1. amorphous Ga-Zn oxide (Ga:Zn = 2:1), Zn atom (bonded to 5 O; to 6 O without the defect; 3.60 Å from the defect) at an O vacancy holding one H (charge +1; as H on metal; the missing O was bonded to 3 Ga; nearest metals Ga at 1.7 Å, Ga at 2.1 Å, Ga at 3.0 Å, Ga at 3.0 Å and Zn at 3.1 Å): LAK on r²SCAN geometries (remark: such values missed their lab check; a learned potential made the glass) ⁶⁷Zn C_Q 18.8 MHz
2. amorphous In-Zn mixed oxide with a molar In-to-Zn ratio of 1:2, Zn atom (with a share of the trapped electrons; neighbours O at 2.01, 2.03 and 2.06 Å; nearest metal Zn at 2.40 Å; 1.91 Å from the defect) at an O vacancy holding one H (charge -1; as H on metal; the missing O was bonded to 1 In and 3 Zn; nearest metals Zn at 1.9 Å, Zn at 2.1 Å, In at 2.3 Å, Zn at 2.4 Å and Zn at 2.8 Å): HSE06 on r²SCAN geometries (remark: such values missed their lab check; a learned potential made the glass; it may ionize in a larger cell; metals trap two of the electrons, and in HSE06 such forms are almost never as stable as charge +1) ⁶⁷Zn C_Q 16.0 MHz, EFG tensor asymmetry 0.87
3. non-crystalline In–Ga–Zn oxide with [In]:[Ga]:[Zn] = 2:1:3, Zn atom (bonded to 4 O; 3.58 Å from the defect) at an O vacancy holding one H (charge +1; as H on metal; the missing O was bonded to 1 Ga and 3 Zn; nearest metals Zn at 1.8 Å, Zn at 2.0 Å, Zn at 2.3 Å, Ga at 2.9 Å and Zn at 3.4 Å): HSE06 on r²SCAN geometries (remark: such values missed their lab check; a learned potential made the glass) ⁶⁷Zn C_Q 19.6 MHz
4. amorphous Ga-Zn mixed oxide with a molar Ga-to-Zn ratio of 1:5, Zn atom (bonded to 4 O at 1.96 to 2.04 Å) (the higher in coupling of 2 such), non-defective cell, melt-quench realization 5: DFT-r2SCAN (remark: such values missed their lab check; a learned potential made the glass) ⁶⁷Zn C_Q 42.4 MHz, EFG tensor asymmetry 0.08
5. amorphous In-Zn mixed oxide with a molar In-to-Zn ratio of 1:5, Zn atom (bonded to 4 O at 1.94 to 1.98 Å), non-defective cell, melt-quench realization 6: HSE06 on r²SCAN geometries (remark: such values missed their lab check; a learned potential made the glass) ⁶⁷Zn C_Q 9.3 MHz
6. amorphous Ga-Zn oxide (Ga:Zn = 1:2), Zn atom (with a share of the trapped electrons; neighbours O at 2.00, 2.01 and 2.03 Å; nearest metal Zn at 2.53 Å; 4.54 Å from the defect) at interstitial H (charge -1; as a hydroxyl; nearest metals Zn at 2.4 Å, Ga at 2.6 Å, Zn at 2.6 Å, Ga at 2.6 Å and Zn at 3.0 Å): LAK on r²SCAN geometries (remark: such values missed their lab check; a learned potential made the glass; metals trap two of the electrons, and in HSE06 such forms are almost never as stable as charge +1) ⁶⁷Zn C_Q 13.6 MHz, EFG tensor asymmetry 0.80